First-principles data

Calculations on the reaction O-H* + SiH3(nBu) → O-SiH2(nBu)* + H2 (SiH3(nBu) = butylsilane) on amorphous SiO2 with 4.1 OH per nm² (1.45 nm² cell, gas at 10 Pa) with transition-state theory on rev-vdW-DF2//r²SCAN+rVV10 (remark: this method missed its lab check on sticking probabilities; one patch of a glass that a learned potential made; the slab has a lower form) yield an Arrhenius activation energy referenced to the adsorbed state at 250 °C of 1.33 eV, a log10 of the rate constant from the adsorbed state in s⁻¹ at 250 °C of -1.6, a common logarithm of the rate coefficient for the reverse process (per second) at 250 °C of -11.7 and a log10 of the reactive uptake coefficient at 250 °C of -13.5.

With PBEsol + a Boltzmann size-effect model, we obtain for InLuPd in P$\bar{6}$2m (monocrystalline, zero surface specularity, mean over crystallographic orientations) (remark: not checked against measurements; its bulk resistivity comes from a calculation that missed its lab check) a resistivity at 295 K for a film thickness of 5 nm of 67.7 micro-ohm cm, a resistivity at 295 K for a film thickness of 10 nm of 56.9 micro-ohm cm, a resistivity at 295 K for a film thickness of 20 nm of 51.5 micro-ohm cm and a resistivity at 295 K for a film thickness of 50 nm of 48.5 micro-ohm cm.